Calculated properties

Compound	Symmetry	Case	Method	Remark	Result
wurtzite gallium(III) nitride	-	point defect Pt(Ga), charge +1, spin 1, about Cs symmetry, nucleus: N with 3 Ga at 1.94 to 1.99 Å and 1 Pt at 2.03 Å, 2.03 Å from the atom with the most spin, mean of 2 alike	r²SCAN on HSE06 geometries	the ground state is unsure; in a test radical the isotropic part was over 25% off the all-electron value	¹⁴N isotropic hyperfine coupling constant 13.9 MHz; dipolar hyperfine coupling T of ¹⁴N (A∥ = A_iso + 2T) 4.41 MHz
2H-aluminum nitride	-	point defect Mn(Al), charge -1, spin 5/2, about C3v symmetry, nucleus: N with 3 Al at 1.84 to 1.85 Å and 1 Mn at 2.08 Å, 2.08 Å from the atom with the most spin	DFT-HSE06	-	¹⁴N isotropic hyperfine coupling constant 1.08 MHz; dipolar hyperfine coupling T of ¹⁴N (A∥ = A_iso + 2T) 0.23 MHz; ¹⁴N quadrupole coupling constant e²qQ/h -0.08 MHz; net spin within the atom's Voronoi cell 0.069 electrons; PAW-sphere s spin population of the atom 0.002 electrons; local p-channel spin population (PAW-sphere projection) 0.020 electrons
h-BN	P63/mmc	Be on B's site next to N on B's site, at the measured lattice, charge 0, spin 1/2, about Cs symmetry, nucleus: N with 1 N at 1.38 Å and 2 B at 1.46 to 1.48 Å, 1.38 Å from the atom with the most spin	r²SCAN on HSE06 geometries	in a test radical the isotropic part was over 25% off the all-electron value	¹⁴N isotropic hyperfine coupling constant 1.31 MHz; dipolar hyperfine coupling T of ¹⁴N (A∥ = A_iso + 2T) 4.71 MHz